Task: estimate the PET-OMat-S (machine-learned potential) result for tetragonal CsLiCoF4 (P4/mmm, #123) (remark: not the ground state).
Answer: lowest optical-branch frequency at the BZ center (negative for an imaginary mode) -64.29 cm^-1